Simulation summary

[LAK on r²SCAN geometries] glassy InGaZnO4, H atom (of a hydroxyl; nearest O at 0.978 and 2.00 Å; its O has Zn at 1.99 Å (which has 4 O), In at 2.18 Å (6 O), Zn at 2.31 Å (5 O)) at interstitial H (charge +1; as a hydroxyl; nearest metals Zn at 2.3 Å, In at 2.5 Å, Zn at 2.6 Å, Ga at 2.6 Å and Zn at 2.8 Å) (remark: such values missed their lab check, which had only other elements; a learned potential made the glass): quadrupole coupling C_Q of ²H = 0.253 MHz, field-gradient asymmetry η = 0.06
[r²SCAN ΔSCF on r²SCAN+rVV10 geometries] bare W(110), Cl atom (bonded to 3 W of the surface) of reacted HfCp2Cl2 (split into C10H9ClHf (on W), H (on W) and Cl (on W)), coverage 0.88 per nm² (remark: its lab check passed, but had no case like this; other products may be lower): core-level Cl 2p3/2 binding energy (from the Fermi level, calibrated to one measured line) = 199.72 eV
[PBEsol ΔSCF on r²SCAN+rVV10 geometries] clean Mo(110), O atom (in CH2O; bonded to C, and to 2 Mo of the surface) of the adsorbed product of the step OMe* → H2C=O* + H* (earlier: OMe is adsorbed alone), adsorption density 0.89 nm⁻² (remark: the product may have lower forms): core-level O 1s binding energy (from the Fermi level, calibrated to one measured line) = 531.44 eV
[r²SCAN+rVV10] 180° domain boundary on (31-40) in wurtzite AlN, stepped IDB* (a kink each 3½ cells), propagating through movement of those kinks: mean bond length of Al (inside a domain) = 1.889 Å, mean bond length of Al (at the wall) = 1.883 Å, mean bond length of Al (at the moving wall's transition state) = 1.881 Å
[HSE06 + Boltzmann transport with a constant mean free path] Sc5Re2C7 (Cmmm), r2SCAN structure, axes c < a < b (remark: not checked against measurements): transverse orbital magnetoresistance Δρ/ρ (averaged over three axes, with field times mean free path at 100 T nm) = 1.7 %, transverse orbital magnetoresistance Δρ/ρ (averaged over three axes, with field times mean free path at 1000 T nm) = 52 %, longitudinal orbital magnetoresistance Δρ/ρ (averaged over three axes, with field times mean free path at 100 T nm) = 0.85 %, longitudinal orbital magnetoresistance Δρ/ρ (averaged over three axes, with field times mean free path at 1000 T nm) = 20 %
[r²SCAN on HSE06 geometries] monoclinic HfO2 (P21/c), Ti on Hf's site next to a vacancy of O, charge -1, spin 1/2, on the O site with 3 Hf at a mean 2.08 Å, about C1 symmetry, nucleus: O with 2 Hf at 2.02 to 2.03 Å and 1 Ti at 2.06 Å, 2.06 Å from the atom with the most spin (remark: in a test radical the isotropic part was over 25% off the all-electron value): isotropic ¹⁷O hyperfine coupling a = 4.74 MHz, axial ¹⁷O hyperfine coupling b (A∥ = a + 2b) = -1.81 MHz
[optB88-vdW//rev-vdW-DF2] RuO(PhEt) adsorbed on Ru(10-11), PhEt: ethylbenzene (remark: the same calculation in rev-vdW-DF2 missed its lab check): formation energy (against Ru(s), CH4(g), H2O(g) and H2(g)) = 5.49 eV
[DFT-r2SCAN] amorphous In-Ga-Zn oxide (In:Ga:Zn = 2:1:2), In atom (bonded to 5 O and 1 H; to 5 O without the defect; 1.83 Å from the defect) at interstitial H (charge -1; as H on metal; nearest metals Zn at 1.8 Å, In at 1.8 Å, Zn at 3.0 Å, Ga at 3.0 Å and In at 3.0 Å) (remark: not checked against measurements; a learned potential made the glass; usually not the lowest form at this charge; includes a lasting rearrangement of the glass; without the cell's charged background, about 0.2 eV higher per unit of positive charge; with the core hole its sign may differ): initial-state In 1s binding-energy shift (relative to its element's mean in the defect-free film) = -0.39 eV, initial-state In 1s binding-energy shift (relative to the same atom without the defect) = -0.37 eV